vacancy of O at the head-to-tail 90° domain wall on (011) in polar orthorhombic (Pca21) Hf0.5Zr0.5O2, a twin that exchanges b and c, by the operation (a,c,b), cations ordered in planes that alternate along a, charge 0, defect at (0.25, 0.75, 0.75) of the non-polar parent's cell, 3-fold O site, one defect per 75 Å² of wall | PBEsol on r²SCAN+rVV10 geometries (remark: not checked against measurements) | abs(ΔE) between the two domains: 0.001 eV
reaction SiH3N(CH3)2* → N(CH3)2* + SiH3* on Ni-terminated δ-Ni2Si(100) (axes b < a < c) precovered with 5.7 CO per nm², periodic surface cell of 1.05 square nanometres | harmonic transition-state theory on rev-vdW-DF2 (remark: this method missed its lab check on clean surfaces' barriers; the layer rearranges into a higher form than its reference, and a lower one may exist; only an estimate, as no saddle converged; may be too fast, as any rise to the separated fragments isn't counted) | log₁₀ of the reaction probability per gas-surface collision at 300 °C, without blocking by the layer: -0.3
MgO [Fm-3m, cubic], (Ti_Mg–V_O) defect complex, charge -1, spin 3/2, about C4v symmetry, nucleus: Mg with 5 O at 2.11 to 2.15 Å, 2.81 Å from the atom with the most spin, mean of 4 alike | r²SCAN on HSE06 geometries | ²⁵Mg NQCC: -3.82 MHz | site spin magnetisation (Voronoi-cell integration): 0.107 electrons
SiHBr* → SiH* + Br* on Si-terminated HfSi(210) (b < c < a) | rev-vdW-DF2 | transition-state Si–Br bond length for the bond being broken: 3.14 Å | rigid-slab imaginary frequency at the first-order saddle point, given as a positive number: 40 cm-1 | net atomic Bader charges summed over the adsorbate in the transition state: -0.84 e | zero-point energy correction to the forward activation energy: -0.02 eV
baddeleyite-type HfO2, (In_Hf–Sc_Hf) defect complex, charge -1, spin 1/2, about C1 symmetry, nucleus: Hf with 7 O at 2.02 to 2.28 Å, 4.63 Å from the atom with the most spin | DD-PBE0 on HSE06 geometries (remark: a lower, rearranged state exists; the isotropic part lacks core polarization) | Hf-177 isotropic HFCC: 7.94 MHz | dipolar ¹⁷⁷Hf hyperfine coupling constant T (A∥ = a_iso + 2T): 0.89 MHz
AlRu [Pm-3m, cubic], Ca_Ru center, chemical potentials bounded by the elemental phases or spontaneous vacancy formation, competing compounds not considered | RPBE on r²SCAN geometries (remark: not checked against measurements) | solution energy of Ca under Ru-rich conditions, relative to bulk Ca: 2.42 eV | solution energy of Ca under Al-rich conditions, relative to bulk Ca: 1.15 eV
ordered ZnSe0.25S0.75 [P-43m, cubic], B_S center, atomically ordered alloy | G₀W₀@r²SCAN + r²SCAN relaxation energies (remark: a charge may not be stable; an unsure finite-size correction; the host's gap may be too narrow; not converged with the cell's size; not checked against measurements) | transition level (5+/3+) above Ev: 0.22 eV
aqueous conversion of [Ca(C6H5O7)(OH)(H2O)3]²⁻ (distorted capped trigonal prismatic, singlet, ligand bound by 1 alcohol OH and 2 carboxyl O, protonated at coordinated alcohol O) to [Ca(C6H4O7)(H2O)5]²⁻ (capped trigonal prismatic, singlet, ligand bound by 1 alcohol O and 1 carboxyl O), balanced by liquid water; ligand, in any protonation state: citrate | r²SCAN-D4/SMD//B3LYP-D4 with no outer waters (remark: not checked against measurements) | standard Gibbs free energy change at 25 °C: 26.4 kJ mol⁻¹
bare ruthenium (0001) substrate, band of the symmetric N-C stretch of CH3 bonded to N (5 modes per cell) at the reacting site after the step Ta(NMe2)5 → Ta(NMe2)4* + NMe2*, slab model with a cell area of 1.0 nm² | PBEsol (remark: not checked against measurements; another conformer than in r2SCAN+rVV10; the product may have lower forms) | out-of-plane IR intensity per cell: 52 km/mol
polar orthorhombic (Pca21) HfO2 with Y on 12.5% of the cation sites and Mo on 6.25% of the cation sites, stress-free, one quasi-random Hf26Y4Mo2O64 cell, uniform polarization reversal through the tetragonal structure | PBEsol (remark: not checked against measurements) | ΔE(reversed − initial), same dopant site occupancy: 1.0 meV per formula unit | half the switched polarization along c: 49.1 μC cm⁻²
sphalerite ZnTe, Ir_Zn center | HSE06 | E_ZPL (hole capture, initial charge -1): 1.33 eV | E_rel (h⁺ capture at q = -1): 0.37 eV | average phonon energy ⟨ħω⟩ for hole trapping at a defect of charge -1: 14 meV | Huang–Rhys factor S (lower bound, hole capture, q = -1): 26.5 | classical NMP hole-capture barrier (initial charge state -1): 0.63 eV | peak photon energy emitted if hole capture by the -1 charge state is radiative: 0.97 eV
interstitially incorporated Rh in amorphous Al3O3N, q = +1 e, averaged over the simulation cells | PBEsol on r²SCAN geometries (remark: not checked against measurements; a learned potential made the glass) | energy barrier to migrate 10 Å from the most stable site: 2.58 eV